First-principles data

r2SCAN meta-GGA gives tetragonal GaZn (space group P4/mmm) a computed energy band gap of 0.00 eV.
r2SCAN meta-GGA gives trigonal CaMn2Se3 (space group P-3m1) (remark: not the ground state) a computed energy band gap of 0.68 eV.
GGA-PBEsol gives cubic CdZnGa4O8 (space group F-43m) (biaxially strained by -3.6% in the (110) plane) a computed energy band gap of 1.96 eV.
vdW-DF-C09 predicts that trigonal ZrTiBr3Cl3 (space group P31m) (biaxially strained by +1% in the (0001) plane) has a computed energy band gap of 0.00 eV.
HSE03 gives tetragonal TiRuIrAl (space group P4mm) ([001] axis strained by +3%, remaining dimensions unchanged) a computed energy band gap of 0.00 eV.
WC predicts that monoclinic W2Mo5 (space group C2/m) ([001] axis strained uniaxially by -0.5%) has a computed energy band gap of 0.00 eV.
HSEsol predicts that trigonal Ag2InScO4 (space group P-3m1) has a computed energy band gap of 2.14 eV.
HSE06@PBE predicts that trigonal Ga2AlAs3 (space group P3m1) has a computed energy band gap of 1.24 eV.